Calculated properties

Formula & Symmetry & System & Functional & Result \\
\hline
ScPdZn & Cmcm & (001) surface plane, top layer half a layer of Zn, then ScPd & r2SCAN & surface energy 1.48 J/m2 \\
orthorhombic Cu4ZnFeGe2S8(102) surface & Amm2 & top layer ZnGeS2, then Cu2S2, from the bulk band edges & r2SCAN & electron affinity 4.43 eV \\